Task: estimate the rev-vdW-DF2 result for the reaction Al(iPr-amd)I2* → AlI2* + iPr-amd* on Al/Cu-terminated η2-CuAl(001) (axes b < c < a) (iPr-amd: N,N'-diisopropylacetamidinate).
Answer: aluminum-nitrogen distance in the activated complex (bond being broken) 2.52 angstrom, imaginary frequency of the transition state (magnitude, rigid slab) 87 cm^-1, Bader charge on the adsorbate in the transition state (net) -0.88 e and ΔE_ZPE‡ for the forward reaction -0.03 eV